{"compound": "Ba2InGe3", "space_group": "Cm", "method": "r2SCAN", "mean interband ε2 from 800 to 2500 nm": 11}
{"compound": "Ti2Ir3Zn", "space_group": "P4/mmm", "method": "r2SCAN", "mean interband ε2 from 800 to 2500 nm": 22}